## VWAl in P3m1, (11-20) surface, 8.7 Å film
GGA-PBEsol results
γ_surf: 2.69 J m⁻²

## tetragonal CaMgLa2 (1 1 0) in P4mm, slab thickness = 7.8 Å
BEEF-vdW results
remark: doubtful
D(E) averaged from about 0.2 eV below to about 0.2 eV above EF: 1.511 states/eV per atom

## Sr4RhAg, (010) slab, film thickness ~14 Å, plane indexed on the ordered lattice
r²SCAN results
calculated electronic band gap: 0.00 eV

## monoclinic Nb5Rh in P2/m
GAM results
D(E) averaged from about 0.4 eV below to about 0.4 eV above EF: 0.945 states/eV per atom

## monoclinic ordered In0.5Al0.5P0.75Sb0.125As0.125 in Cm
optPBE-vdW results
remark: doubtful: it includes the strain energy of another functional's geometry
ΔE_mix vs. R3m In2Al2P3Sb and R3m In2Al2P3As: 2.491 meV per atom

## cubic SnZn3S4 in P-43m
PET-OMat-S (machine-learned potential) results
remark: doubtful: the cell is unstable against strain in DFT
Hill shear modulus: 9.22 GPa
polycrystalline Young's modulus (Hill): 26.23 GPa
elastic stiffness coefficient c11: 73.07 GPa
elastic stiffness coefficient c12: 47.32 GPa
elastic stiffness coefficient c44: 7.36 GPa
Poisson's ratio from the Hill-averaged bulk and shear moduli: 0.422

## monoclinic ordered HgS0.4Se0.6 in Cm
HSE results
calculated electronic band gap: 0.00 eV

## NbW3Mo2C3 in P3m1
r²SCAN results
D(E) averaged from about 0.4 eV below to about 0.4 eV above EF: 0.420 states/eV per atom